DFT results

DFT (r2SCAN) predicts that trigonal V9GaSn2 (P-3c1) has a volume of 15.2 Å³/atom. r2SCAN+rVV10 predicts that orthorhombic La2Te3 (dilanthanum tritelluride) (Pnma) has a volume of 34.2 Å³/atom. r2SCAN+U gives monoclinic La3Mg4Sb5O21 (C2) a volume of 12.6 Å³/atom. DFT (r2SCAN) predicts that orthorhombic Ba2Ag4O3 (Cmcm) (without spin polarization) has a volume of 18.1 Å³/atom. DFT (r2SCAN) gives orthorhombic SrVO3F (Pnma) a volume of 13.5 Å³/atom. r2SCAN+rVV10 predicts that trigonal Te2S3 (P3221) has a volume of 28.0 Å³/atom. DFT (r2SCAN) gives tetragonal GdY3RuI5 (P42/nnm) a volume of 35.1 Å³/atom. DFT (r2SCAN) gives triclinic AgScIr2O6 (P-1) a volume of 11.5 Å³/atom. DFT (r2SCAN) gives hexagonal MgVMo3N6 (P-6c2) a volume of 10.1 Å³/atom. DFT (r2SCAN) predicts that ZrMnSi (Pnma) has a volume of 16.2 Å³/atom. DFT (r2SCAN) predicts that monoclinic CaNi3Se4 (P2/m) has a volume of 18.6 Å³/atom. r2SCAN+U predicts that triclinic LiCoBr2Cl (P-1) has a volume of 22.1 Å³/atom. DFT (r2SCAN) gives orthorhombic SrCdAlF7 (Pnma) a volume of 12.4 Å³/atom. DFT (r2SCAN) gives monoclinic In2Ta2O5 (Pm) a volume of 17.3 Å³/atom. r2SCAN+U gives orthorhombic Ca7Cu17O24 (Pmm2) a volume of 11.7 Å³/atom. r2SCAN+rVV10 predicts that trigonal CoAlCrBSe6 (P-31m) has a volume of 18.5 Å³/atom.